Computed values

| crystal | system | theory | remark | result |
|---|---|---|---|---|
| amorphous Ga2O3 | O atom (bonded to 3 Ga; 3.39 Å from the defect) at interstitial H (charge -1; as a hydroxyl; nearest metals Ga at 2.4 Å, Ga at 2.5 Å, Ga at 2.8 Å, Ga at 3.0 Å and Ga at 3.0 Å) | r²SCAN | such values missed their lab check; a learned potential made the glass; metals trap two of the electrons; includes a lasting rearrangement of the glass | ¹⁷O QCC (C_Q) 4.87 MHz; asymmetry parameter η of the electric field gradient tensor 0.57 |
| amorphous In-Ga-Zn oxide (In:Ga:Zn = 2:1:1) | O atom (bonded to 2 In, 1 Ga and 1 Zn; 3.00 Å from the defect) at an O vacancy holding two H (charge +2; as one H on metal and a hydroxyl; the missing O was bonded to 1 In, 2 Ga and 1 Zn; nearest metals Ga at 1.7 Å, Zn at 2.0 Å, In at 2.2 Å, Ga at 2.9 Å and In at 3.8 Å) | LAK on r2SCAN geometries | such values missed their lab check; a learned potential made the glass; the sign means little, as η is near 1 | ¹⁷O QCC (C_Q) -2.46 MHz |